First-principles data

near-interface Si vacancy in SiO2/Si0.5Ge0.5(001) with the Si0.5Ge0.5 strained to match Si, 0.6 Å into the amorphous SiO2 from interface 1, at a site bonded to 1 Ge + 2 O + 1 Si, Fermi level at the VBM of Si0.5Ge0.5, against Si / HISS (remark: one site in one model; its rebonding leaves an atom further out short of a bond; not converged with the cell's size; not checked against measurements) / formation energy (charge 0) 1.83 eV / formation energy (charge -1) 2.00 eV / formation energy (charge -2) 2.92 eV
atomic Ir adsorbed on Al/Ir-terminated IrAl(110) precovered with 15.6 Al per nm², 1.02 nm² cell / optB88-vdW//rev-vdW-DF2 (remark: the same calculation in rev-vdW-DF2 missed its lab check on clean surfaces) / formation energy (against Ir(s)) -0.10 eV / change in adsorption energy from the clean surface (positive if weaker) -1.65 eV
adsorbed HCO on Ir(211) with preadsorbed CO at 9.1 per nm², 1.09 nm² cell / r²SCAN+rVV10//rev-vdW-DF2 (remark: the same calculation in rev-vdW-DF2 missed its lab check on clean surfaces) / formation energy (against CH4(g), H2O(g) and H2(g)) 1.58 eV / change in adsorption energy from the clean surface (positive if weaker) 0.87 eV
HCOO/Rh(211) with 1.7 EtCp nm⁻² preadsorbed, 1.78 nm² cell / rev-vdW-DF2 (remark: this method missed its lab check on clean surfaces) / formation energy (against H2O(g), CH4(g) and H2(g)) 0.57 eV